crystal, symmetry, system, method, density of states within about 0.2 eV of the Fermi level [states/eV per atom]
Ag2AuAl, P3m1, at 2.5 GPa, LAK, 0.169